Simulation summary

formula & system & functional & remark & result \\
\hline
ligand-exchange pathway from WBr5 + SiCl4 to WBr4Cl + SiBrCl3 in the gas phase & - & transition-state theory with Eckart tunneling on r2SCAN-D4//ωB97X-D3(BJ) & not checked against measurements; strong spin-orbit coupling is left out & common logarithm of the high-pressure limiting rate coefficient in cm³ molecule⁻¹ s⁻¹ at 100 °C -28.5; common logarithm of the high-pressure limiting rate coefficient in cm³ molecule⁻¹ s⁻¹ at 200 °C -25.8; common logarithm of the high-pressure limiting rate coefficient in cm³ molecule⁻¹ s⁻¹ at 300 °C -24.1; common logarithm of the high-pressure limiting rate coefficient in cm³ molecule⁻¹ s⁻¹ at 400 °C -22.8 \\
α-cristobalite SiO$_2$(101) surface with a single-silanol density of 4.9 nm⁻² & reaction O-Ni(C5H5)* + HCOOH → O-Ni(O2CH)* + CpH (co-reactant's ligand exchange; following O-H* + NiCp2 → O-Ni(C5H5)* + CpH; the grafted Ni is bonded to one O of the surface), A = 1.63 nm² per surface cell & RPBE//r2SCAN+rVV10 & not checked against measurements & adsorption energy before reaction, E(adsorbed) − E(separated) -0.06 eV; reaction energy from separated reactants to separated products 0.77 eV; ΔE$_{rxn}$ from the separated reactants to the separated products, at the most favourable site found 0.46 eV; energy of reaction from isolated reactants to adsorbed products, before any product desorbs -0.02 eV; desorption energy of the gas-phase product 0.79 eV \\